1. Li3SbSe4 (I-42m, tetragonal): r2SCAN lowest optical phonon at the zone centre (negative if imaginary) 58.88 cm⁻¹, mean electronic relative permittivity 5.035, long-wavelength refractive index (mean over directions) 2.244
2. Ti2TaAl3 (Cmmm, orthorhombic): PBEsol lowest optical phonon at the zone centre (negative if imaginary) 189.8 cm⁻¹, electron-phonon coupling constant λ 0.465, electrons' mean free path at 300 K 6.096 nm
3. SrCaPt2Al (Imm2, orthorhombic): r2SCAN lowest optical phonon at the zone centre (negative if imaginary) 85.04 cm⁻¹
4. AuSnSb2 (Cmmm, orthorhombic): r2SCAN lowest optical phonon at the zone centre (negative if imaginary) 33.53 cm⁻¹